{"formula": "Mn substituting for Si at the Σ9 (221)[1-10] symmetric tilt grain boundary in fluorite CoSi2", "case": "0.79 solute atoms per nm²", "xc": "DFT-r2SCAN", "remark": "not checked against measurements", "lowest segregation energy relative to the same kind of site in bulk CoSi2 (negative if bound) [eV]": -0.77}